Computed values

GGA-PBE gives Ru3IrO8 (space group P2/m, no. 10) an a-axis lattice constant of 4.523 angstrom, a b-axis lattice constant of 3.144 angstrom, a cell length c of 9.052 angstrom, a D_calc of 8.042 g/cc, a mean nearest-neighbor separation of 1.957 angstrom and a conventional unit cell angle β of 90.02 degrees.

MACE-MPA-0 (machine-learned potential) predicts that LaYO3 (space group P21/m) has a volume of 15 Å³ per atom.

GGA-PBEsol gives ordered W0.5Mo1.5N (space group C2/m, no. 12) a theoretical bandgap of 0.0 eV.

MACE-MPA-0 (machine-learned potential) predicts that ordered Zr0.2Ti0.8N (space group R-3m, no. 166) (+1.6% equibiaxial strain in (0001), other strain components zero) has an energy relative to the unstrained structure of 9.156 meV atom⁻¹ and an average of the two in-plane principal stresses (tension taken as positive) of 8.781 GPa.

GGA-PBEsol predicts that BaSrRuO4 (space group I4mm) (+1% biaxial strain in the (001) plane) has a strain along the (001) plane normal of -0.666 %.

PW91 predicts that Al6Ga2P7N (space group Cm, no. 8) (+3% [001]/[010] shear strain) has a theoretical direct gap Eg,dir of 0.607 eV.

GGA-PBEsol gives CdBe4SSe4 (space group Imm2) a theoretical bandgap of 2.8 eV.

HSE06@PBE predicts that MgZn2Te3 (space group P-4m2, no. 115) (+4.5% [100]/[001] shear strain) has a theoretical bandgap of 2.3 eV.

PET-OMAD-S (machine-learned potential) predicts that TiNbAlC (space group P-6m2) has a ΔHf of -0.7 eV per atom.

GGA-PBE predicts that NiCuSe2S2 (space group P2/m, no. 10) has a D(E) averaged from about 0.2 eV below to about 0.2 eV above EF of 0.593 states/eV per atom.

r²SCAN gives a freestanding sheet of WSSe (remark: doubtful) an electron affinity χ of 3.7 eV.

PET-OMAD-S (machine-learned potential) gives A15 triniobium germanide (space group Pm-3n, no. 223) a ΔHf of -0.3 eV per atom.